Simulation summary

Crystal  Space group  Functional  Calculated band gap [eV]  experiment
SnSiGe2O8  P-1  r2SCAN  2.6  -
GeSi₂O₆  #21  GLLB-SC  7.8  -
Ag2TaNbO6  P4/m  RPBE  1.2  -
hexagonal La₂O₃  #164  r2SCAN  4.3  band gap = 5.8 eV (hexagonal)